Simulation summary

monoclinic ZrO₂ (space group P2₁/c), defect pair of a Si-for-Zr substitution and an Y-for-Zr substitution, charge 0, spin 1/2, about C1 symmetry, nucleus: Zr with 7 O at 2.05 to 2.31 Å, 2.12 Å from the atom with the most spin
functional: HSE06
remark: a lower, rearranged state exists; the isotropic part is numerically unsure by about 3 MHz; the isotropic part lacks core polarization
a_iso(⁹¹Zr): 23.0 MHz